Calculated properties

compound & system & method & remark & result \\
\hline
clean ($\bar{1}$11)-oriented monoclinic HfO$_{2}$ surface & C atom (in C5HF6O2; bonded to 3 F and C; C-F 1.34 to 1.35 Å, C-C 1.55 Å) of reacted hexafluoroacetylacetone (enol) (split into C5HF6O2 (on Hf) and H (on O)), θ = 0.76 nm⁻² & HSE06 ΔSCF on r²SCAN+rVV10 geometries & not checked against measurements; other products may be lower & core-level C 1s binding-energy shift (relative to C bonded to 3 F and C in gaseous Hhfac, 1.32, 1.34, 1.35 and 1.54 Å from its heavy neighbours) -1.01 eV \\
dehydrated a-SiO$_{2}$ surface carrying free OH groups (1.4 per nm²) alongside strained, exposed Si atoms & C atom (bonded to H and 2 N; C-N 1.31 to 1.37 Å) of intact adsorbed 1,2,4-triazole, θ = 0.69 nm⁻² & HSE06 ΔSCF on r²SCAN+rVV10 geometries & not checked against measurements; one small patch, and a learned potential made the glass; the surface is metastable, as it has a lower form & core-level C 1s binding-energy shift (relative to C bonded to H and 2 N in gaseous triazole, 1.32 and 1.36 Å from its heavy neighbours) 1.69 eV \\
bare Ru(0001) slab & C atom (bonded to 2 H, C and Al) of intact adsorbed AlEt3, θ = 0.99 nm⁻² & RPBE ΔSCF on r²SCAN+rVV10 geometries & not checked against measurements; partly dissociated, with a bond stretched by over 18% & core-level C 1s binding-energy shift (relative to C bonded to 2 H, C and Al in gaseous AlEt3, after adding the adsorbate-free surface's work function) -0.95 eV \\